interstitial Si near the interface of SiO2 on Si3N4, 6.6 Å into the amorphous Si3N4 from interface 2, bonded to 4 N at charge +4, bonded to 1 H + 2 N + 1 Si at charge -2 | HSE06 (remark: one site in one model; a metastable level; the glass itself may hold the carrier; includes a wider rearrangement of the stack; the defect moves or rebonds away from this site; not converged with the cell's size; its depth differs with its charge; this method missed its lab check; includes rebonding) | vertical CTL (-1 → 0) referenced to the VBM of a-Si₃N₄: 1.28 eV | lattice relaxation energy following the vertical -1 → 0 transition: 2.29 eV | offset ΔQ of the potential energy minima in the configuration coordinate diagram, 0/-1: 22.4 amu^½ Å